crystal & space group & case & functional & log10 tracer self-diffusion coefficient of oxygen at 1200 K with no defects introduced (DFT-corrected force-field MD, value or upper bound) [cm²/s] & log σ$_{ion}$ (or upper bound) for O in the ideal lattice from DFT-corrected MLIP MD at T = 1200 K [S/cm] & O diffusion activation energy E$_{a}$ (pristine crystal, MD with a DFT-corrected MLIP) [eV] \\
\hline
LuBi$_{3}$O$_{6}$ & Cm & element: O, temperature: 1200, vacancies: 0 & PET-MAD corrected by r2SCAN+U, by classical dynamics & -5.04 & 0.35 & 0.35 \\